Calculated properties

Cu3Au-type Ir₃Ta, at the r2SCAN equilibrium geometry / PBEsol + Boltzmann transport with a constant mean free path (remark: not checked against measurements) / Δρ⊥/ρ0 (orbital, averaged over three axes, Bλ = 100 T·nm) 0.43 % / Δρ⊥/ρ0 (orbital, averaged over three axes, Bλ = 1000 T·nm) 22 % / ordinary (orbital) longitudinal magnetoresistance averaged over three axes at a field–mean-free-path product of 100 T nm 0.055 % / ordinary (orbital) longitudinal magnetoresistance averaged over three axes at a field–mean-free-path product of 1000 T nm 1.0 %
orthorhombic Ni₂SrP₄ (#70), r2SCAN-relaxed structure, a < b < c / r2SCAN + SOC + Boltzmann transport with a constant mean free path (remark: not checked against measurements) / Δρ⊥/ρ0 (orbital, averaged over three axes, Bλ = 100 T·nm) 1.9 % / Δρ⊥/ρ0 (orbital, averaged over three axes, Bλ = 1000 T·nm) 56 % / ordinary (orbital) longitudinal magnetoresistance averaged over three axes at a field–mean-free-path product of 100 T nm 0.65 % / ordinary (orbital) longitudinal magnetoresistance averaged over three axes at a field–mean-free-path product of 1000 T nm 16 %
hexagonal Hf₅Si₃ (#193), at the r2SCAN equilibrium geometry / HSE06 + Boltzmann transport with a constant mean free path (remark: not checked against measurements) / Δρ⊥/ρ0 (orbital, averaged over three axes, Bλ = 100 T·nm) 2.1 % / Δρ⊥/ρ0 (orbital, averaged over three axes, Bλ = 1000 T·nm) 38 % / ordinary (orbital) longitudinal magnetoresistance averaged over three axes at a field–mean-free-path product of 100 T nm 0.80 % / ordinary (orbital) longitudinal magnetoresistance averaged over three axes at a field–mean-free-path product of 1000 T nm 12 %
tetragonal NiLaBN (#129), at the r2SCAN equilibrium geometry / r2SCAN + SOC + Boltzmann transport with a constant mean free path (remark: not checked against measurements) / Δρ⊥/ρ0 (orbital, averaged over three axes, Bλ = 100 T·nm) 1.5 % / Δρ⊥/ρ0 (orbital, averaged over three axes, Bλ = 1000 T·nm) 35 % / ordinary (orbital) longitudinal magnetoresistance averaged over three axes at a field–mean-free-path product of 100 T nm 0.60 % / ordinary (orbital) longitudinal magnetoresistance averaged over three axes at a field–mean-free-path product of 1000 T nm 12 %
ThCr2Si2-type Ir₂LaSi₂, at the r2SCAN equilibrium geometry / HSE06 + Boltzmann transport with a constant mean free path (remark: not checked against measurements) / Δρ⊥/ρ0 (orbital, averaged over three axes, Bλ = 100 T·nm) 0.33 % / Δρ⊥/ρ0 (orbital, averaged over three axes, Bλ = 1000 T·nm) 15 % / ordinary (orbital) longitudinal magnetoresistance averaged over three axes at a field–mean-free-path product of 100 T nm 0.18 % / ordinary (orbital) longitudinal magnetoresistance averaged over three axes at a field–mean-free-path product of 1000 T nm 12 %
tetragonal PbAu₂Ca₂ (#127), at the r2SCAN equilibrium geometry / HSE06 + Boltzmann transport with a constant mean free path (remark: not checked against measurements) / Δρ⊥/ρ0 (orbital, averaged over three axes, Bλ = 100 T·nm) 2.7 % / Δρ⊥/ρ0 (orbital, averaged over three axes, Bλ = 1000 T·nm) 39 % / ordinary (orbital) longitudinal magnetoresistance averaged over three axes at a field–mean-free-path product of 100 T nm 0.83 % / ordinary (orbital) longitudinal magnetoresistance averaged over three axes at a field–mean-free-path product of 1000 T nm 9.0 %
Chevrel-phase Mo₆LaS₈, at the r2SCAN equilibrium geometry / LAK + Boltzmann transport with a constant mean free path (remark: not checked against measurements) / Δρ⊥/ρ0 (orbital, averaged over three axes, Bλ = 100 T·nm) 1.3 % / Δρ⊥/ρ0 (orbital, averaged over three axes, Bλ = 1000 T·nm) 34 % / ordinary (orbital) longitudinal magnetoresistance averaged over three axes at a field–mean-free-path product of 100 T nm 0.55 % / ordinary (orbital) longitudinal magnetoresistance averaged over three axes at a field–mean-free-path product of 1000 T nm 18 %
Zr5SiSb3 (P63/mcm), r2SCAN structure / LAK + Boltzmann transport with a constant mean free path (remark: not checked against measurements) / Δρ⊥/ρ0 (orbital, averaged over three axes, Bλ = 100 T·nm) 4.7 % / Δρ⊥/ρ0 (orbital, averaged over three axes, Bλ = 1000 T·nm) 87 % / ordinary (orbital) longitudinal magnetoresistance averaged over three axes at a field–mean-free-path product of 100 T nm 2.5 % / ordinary (orbital) longitudinal magnetoresistance averaged over three axes at a field–mean-free-path product of 1000 T nm 36 %
orthorhombic PdLaO₃ (#62), after r2SCAN structural relaxation, unit cell with c < a < b / PBEsol + Boltzmann transport with a constant mean free path (remark: not checked against measurements) / Δρ⊥/ρ0 (orbital, averaged over three axes, Bλ = 100 T·nm) 1.6 % / Δρ⊥/ρ0 (orbital, averaged over three axes, Bλ = 1000 T·nm) 38 % / ordinary (orbital) longitudinal magnetoresistance averaged over three axes at a field–mean-free-path product of 100 T nm 1.2 % / ordinary (orbital) longitudinal magnetoresistance averaged over three axes at a field–mean-free-path product of 1000 T nm 19 %
Heusler AlScCu₂, at the r2SCAN equilibrium geometry / PBEsol + Boltzmann transport with a constant mean free path (remark: not checked against measurements) / Δρ⊥/ρ0 (orbital, averaged over three axes, Bλ = 100 T·nm) 0.70 % / Δρ⊥/ρ0 (orbital, averaged over three axes, Bλ = 1000 T·nm) 38 % / ordinary (orbital) longitudinal magnetoresistance averaged over three axes at a field–mean-free-path product of 100 T nm 0.22 % / ordinary (orbital) longitudinal magnetoresistance averaged over three axes at a field–mean-free-path product of 1000 T nm 4.8 %
hexagonal LiB (#194), at the r2SCAN equilibrium geometry / PBEsol + Boltzmann transport with a constant mean free path (remark: not checked against measurements; the lattice has imaginary phonons at 295 K in one or more functionals) / Δρ⊥/ρ0 (orbital, averaged over three axes, Bλ = 100 T·nm) 1.5 % / Δρ⊥/ρ0 (orbital, averaged over three axes, Bλ = 1000 T·nm) 41 % / ordinary (orbital) longitudinal magnetoresistance averaged over three axes at a field–mean-free-path product of 100 T nm 0.81 % / ordinary (orbital) longitudinal magnetoresistance averaged over three axes at a field–mean-free-path product of 1000 T nm 14 %
hexagonal PdTiGe (#189), at the r2SCAN equilibrium geometry / r2SCAN + SOC + Boltzmann transport with a constant mean free path (remark: not checked against measurements) / Δρ⊥/ρ0 (orbital, averaged over three axes, Bλ = 100 T·nm) 2.0 % / Δρ⊥/ρ0 (orbital, averaged over three axes, Bλ = 1000 T·nm) 77 % / ordinary (orbital) longitudinal magnetoresistance averaged over three axes at a field–mean-free-path product of 100 T nm 0.68 % / ordinary (orbital) longitudinal magnetoresistance averaged over three axes at a field–mean-free-path product of 1000 T nm 12 %
cubic Laves phase W₂Zr, at the r2SCAN equilibrium geometry / r2SCAN + Boltzmann transport with a constant mean free path (remark: not checked against measurements) / Δρ⊥/ρ0 (orbital, averaged over three axes, Bλ = 100 T·nm) 0.76 % / Δρ⊥/ρ0 (orbital, averaged over three axes, Bλ = 1000 T·nm) 26 % / ordinary (orbital) longitudinal magnetoresistance averaged over three axes at a field–mean-free-path product of 100 T nm 0.13 % / ordinary (orbital) longitudinal magnetoresistance averaged over three axes at a field–mean-free-path product of 1000 T nm 4.9 %
orthorhombic Al₃Ni₂La (#63), r²SCAN geometry, cell setting with c < b < a / HSE06 + Boltzmann transport with a constant mean free path (remark: not checked against measurements) / Δρ⊥/ρ0 (orbital, averaged over three axes, Bλ = 100 T·nm) 2.0 % / Δρ⊥/ρ0 (orbital, averaged over three axes, Bλ = 1000 T·nm) 56 % / ordinary (orbital) longitudinal magnetoresistance averaged over three axes at a field–mean-free-path product of 100 T nm 1.1 % / ordinary (orbital) longitudinal magnetoresistance averaged over three axes at a field–mean-free-path product of 1000 T nm 19 %
tetragonal Ag₂SrSi₂ (#139), at the r2SCAN equilibrium geometry / r2SCAN + SOC + Boltzmann transport with a constant mean free path (remark: not checked against measurements) / Δρ⊥/ρ0 (orbital, averaged over three axes, Bλ = 100 T·nm) 0.43 % / Δρ⊥/ρ0 (orbital, averaged over three axes, Bλ = 1000 T·nm) 19 % / ordinary (orbital) longitudinal magnetoresistance averaged over three axes at a field–mean-free-path product of 100 T nm 0.24 % / ordinary (orbital) longitudinal magnetoresistance averaged over three axes at a field–mean-free-path product of 1000 T nm 12 %
orthorhombic PtNbGe (#62), after r2SCAN structural relaxation, unit cell with b < a < c / r2SCAN + Boltzmann transport with a constant mean free path (remark: not checked against measurements) / Δρ⊥/ρ0 (orbital, averaged over three axes, Bλ = 100 T·nm) 2.7 % / Δρ⊥/ρ0 (orbital, averaged over three axes, Bλ = 1000 T·nm) 76 % / ordinary (orbital) longitudinal magnetoresistance averaged over three axes at a field–mean-free-path product of 100 T nm 1.8 % / ordinary (orbital) longitudinal magnetoresistance averaged over three axes at a field–mean-free-path product of 1000 T nm 38 %
Sr3Tl5 (Cmcm), r2SCAN structure, axes b < a < c / HSE06 + Boltzmann transport with a constant mean free path (remark: not checked against measurements) / Δρ⊥/ρ0 (orbital, averaged over three axes, Bλ = 100 T·nm) 4.5 % / Δρ⊥/ρ0 (orbital, averaged over three axes, Bλ = 1000 T·nm) 83 % / ordinary (orbital) longitudinal magnetoresistance averaged over three axes at a field–mean-free-path product of 100 T nm 2.5 % / ordinary (orbital) longitudinal magnetoresistance averaged over three axes at a field–mean-free-path product of 1000 T nm 38 %
orthorhombic Cd₃Lu (#63), after r2SCAN structural relaxation, unit cell with c < a < b / LAK + Boltzmann transport with a constant mean free path (remark: not checked against measurements) / Δρ⊥/ρ0 (orbital, averaged over three axes, Bλ = 100 T·nm) 2.5 % / Δρ⊥/ρ0 (orbital, averaged over three axes, Bλ = 1000 T·nm) 51 % / ordinary (orbital) longitudinal magnetoresistance averaged over three axes at a field–mean-free-path product of 100 T nm 0.93 % / ordinary (orbital) longitudinal magnetoresistance averaged over three axes at a field–mean-free-path product of 1000 T nm 16 %
orthorhombic NiHfGe (#62), after r2SCAN structural relaxation, unit cell with b < a < c / r2SCAN + SOC + Boltzmann transport with a constant mean free path (remark: not checked against measurements) / Δρ⊥/ρ0 (orbital, averaged over three axes, Bλ = 100 T·nm) 6.0 % / Δρ⊥/ρ0 (orbital, averaged over three axes, Bλ = 1000 T·nm) 140 % / ordinary (orbital) longitudinal magnetoresistance averaged over three axes at a field–mean-free-path product of 100 T nm 0.81 % / ordinary (orbital) longitudinal magnetoresistance averaged over three axes at a field–mean-free-path product of 1000 T nm 8.9 %
LuRh (Pm-3m), r2SCAN structure / PBEsol + Boltzmann transport with a constant mean free path (remark: not checked against measurements) / Δρ⊥/ρ0 (orbital, averaged over three axes, Bλ = 100 T·nm) 3.7 % / Δρ⊥/ρ0 (orbital, averaged over three axes, Bλ = 1000 T·nm) 68 % / ordinary (orbital) longitudinal magnetoresistance averaged over three axes at a field–mean-free-path product of 100 T nm 0.34 % / ordinary (orbital) longitudinal magnetoresistance averaged over three axes at a field–mean-free-path product of 1000 T nm 3.9 %
orthorhombic Nb₂B₃ (#63), after r2SCAN structural relaxation, unit cell with c < a < b / LAK + Boltzmann transport with a constant mean free path (remark: not checked against measurements) / Δρ⊥/ρ0 (orbital, averaged over three axes, Bλ = 100 T·nm) 2.1 % / Δρ⊥/ρ0 (orbital, averaged over three axes, Bλ = 1000 T·nm) 50 % / ordinary (orbital) longitudinal magnetoresistance averaged over three axes at a field–mean-free-path product of 100 T nm 1.0 % / ordinary (orbital) longitudinal magnetoresistance averaged over three axes at a field–mean-free-path product of 1000 T nm 19 %
orthorhombic RuTaP (#62), after r2SCAN structural relaxation, unit cell with b < a < c / r2SCAN + Boltzmann transport with a constant mean free path (remark: not checked against measurements) / Δρ⊥/ρ0 (orbital, averaged over three axes, Bλ = 100 T·nm) 1.7 % / Δρ⊥/ρ0 (orbital, averaged over three axes, Bλ = 1000 T·nm) 61 % / ordinary (orbital) longitudinal magnetoresistance averaged over three axes at a field–mean-free-path product of 100 T nm 0.58 % / ordinary (orbital) longitudinal magnetoresistance averaged over three axes at a field–mean-free-path product of 1000 T nm 11 %
cubic Pt₇Li (#225), at the r2SCAN equilibrium geometry / LAK + Boltzmann transport with a constant mean free path (remark: not checked against measurements) / Δρ⊥/ρ0 (orbital, averaged over three axes, Bλ = 100 T·nm) 4.4 % / Δρ⊥/ρ0 (orbital, averaged over three axes, Bλ = 1000 T·nm) 66 % / ordinary (orbital) longitudinal magnetoresistance averaged over three axes at a field–mean-free-path product of 100 T nm 3.2 % / ordinary (orbital) longitudinal magnetoresistance averaged over three axes at a field–mean-free-path product of 1000 T nm 43 %
LaNiSb (P63/mmc), r2SCAN structure / r2SCAN + Boltzmann transport with a constant mean free path (remark: not checked against measurements) / Δρ⊥/ρ0 (orbital, averaged over three axes, Bλ = 100 T·nm) 1.4 % / Δρ⊥/ρ0 (orbital, averaged over three axes, Bλ = 1000 T·nm) 49 % / ordinary (orbital) longitudinal magnetoresistance averaged over three axes at a field–mean-free-path product of 100 T nm 0.056 % / ordinary (orbital) longitudinal magnetoresistance averaged over three axes at a field–mean-free-path product of 1000 T nm 0.98 %
triclinic HgK (#2), r2SCAN-relaxed structure, a < b < c / LAK + Boltzmann transport with a constant mean free path (remark: not checked against measurements) / Δρ⊥/ρ0 (orbital, averaged over three axes, Bλ = 100 T·nm) 3.3 % / Δρ⊥/ρ0 (orbital, averaged over three axes, Bλ = 1000 T·nm) 59 % / ordinary (orbital) longitudinal magnetoresistance averaged over three axes at a field–mean-free-path product of 100 T nm 1.7 % / ordinary (orbital) longitudinal magnetoresistance averaged over three axes at a field–mean-free-path product of 1000 T nm 25 %
hexagonal AgMgY (#189), at the r2SCAN equilibrium geometry / LAK + Boltzmann transport with a constant mean free path (remark: not checked against measurements) / Δρ⊥/ρ0 (orbital, averaged over three axes, Bλ = 100 T·nm) 2.1 % / Δρ⊥/ρ0 (orbital, averaged over three axes, Bλ = 1000 T·nm) 46 % / ordinary (orbital) longitudinal magnetoresistance averaged over three axes at a field–mean-free-path product of 100 T nm 1.2 % / ordinary (orbital) longitudinal magnetoresistance averaged over three axes at a field–mean-free-path product of 1000 T nm 20 %
orthorhombic La₄C₂Cl₅ (#71), r2SCAN-relaxed structure, a < b < c / r2SCAN + Boltzmann transport with a constant mean free path (remark: not checked against measurements; without dispersion, so weakly bound layers or chains may lie too far apart) / Δρ⊥/ρ0 (orbital, averaged over three axes, Bλ = 100 T·nm) 0.88 % / Δρ⊥/ρ0 (orbital, averaged over three axes, Bλ = 1000 T·nm) 52 % / ordinary (orbital) longitudinal magnetoresistance averaged over three axes at a field–mean-free-path product of 100 T nm 0.40 % / ordinary (orbital) longitudinal magnetoresistance averaged over three axes at a field–mean-free-path product of 1000 T nm 8.0 %
Cu5As2 (Ibam), r2SCAN structure, axes c < a < b / r2SCAN + SOC + Boltzmann transport with a constant mean free path (remark: not checked against measurements) / Δρ⊥/ρ0 (orbital, averaged over three axes, Bλ = 100 T·nm) 2.6 % / Δρ⊥/ρ0 (orbital, averaged over three axes, Bλ = 1000 T·nm) 64 % / ordinary (orbital) longitudinal magnetoresistance averaged over three axes at a field–mean-free-path product of 100 T nm 2.0 % / ordinary (orbital) longitudinal magnetoresistance averaged over three axes at a field–mean-free-path product of 1000 T nm 38 %
RbTe2O6 (Fd-3m), r2SCAN structure / HSE06 + Boltzmann transport with a constant mean free path (remark: not checked against measurements; its Fermi surface is small, so slight doping could change this greatly) / Δρ⊥/ρ0 (orbital, averaged over three axes, Bλ = 100 T·nm) 9.5 % / Δρ⊥/ρ0 (orbital, averaged over three axes, Bλ = 1000 T·nm) 320 % / ordinary (orbital) longitudinal magnetoresistance averaged over three axes at a field–mean-free-path product of 100 T nm 1.1 % / ordinary (orbital) longitudinal magnetoresistance averaged over three axes at a field–mean-free-path product of 1000 T nm 10 %
tetragonal Sn₂Ru (#140), at the r2SCAN equilibrium geometry / r2SCAN + SOC + Boltzmann transport with a constant mean free path (remark: not checked against measurements) / Δρ⊥/ρ0 (orbital, averaged over three axes, Bλ = 100 T·nm) 1.7 % / Δρ⊥/ρ0 (orbital, averaged over three axes, Bλ = 1000 T·nm) 45 % / ordinary (orbital) longitudinal magnetoresistance averaged over three axes at a field–mean-free-path product of 100 T nm 1.5 % / ordinary (orbital) longitudinal magnetoresistance averaged over three axes at a field–mean-free-path product of 1000 T nm 25 %
AgCdSb (F-43m), r2SCAN structure / HSE06 + Boltzmann transport with a constant mean free path (remark: not checked against measurements; without dispersion, so weakly bound layers or chains may lie too far apart) / Δρ⊥/ρ0 (orbital, averaged over three axes, Bλ = 100 T·nm) 1.5 % / Δρ⊥/ρ0 (orbital, averaged over three axes, Bλ = 1000 T·nm) 46 % / ordinary (orbital) longitudinal magnetoresistance averaged over three axes at a field–mean-free-path product of 100 T nm 1.3 % / ordinary (orbital) longitudinal magnetoresistance averaged over three axes at a field–mean-free-path product of 1000 T nm 19 %
LaPdSb2 (P4/nmm), r2SCAN structure / r2SCAN + SOC + Boltzmann transport with a constant mean free path (remark: not checked against measurements; without dispersion, so weakly bound layers or chains may lie too far apart) / Δρ⊥/ρ0 (orbital, averaged over three axes, Bλ = 100 T·nm) 3.1 % / Δρ⊥/ρ0 (orbital, averaged over three axes, Bλ = 1000 T·nm) 73 % / ordinary (orbital) longitudinal magnetoresistance averaged over three axes at a field–mean-free-path product of 100 T nm 1.2 % / ordinary (orbital) longitudinal magnetoresistance averaged over three axes at a field–mean-free-path product of 1000 T nm 17 %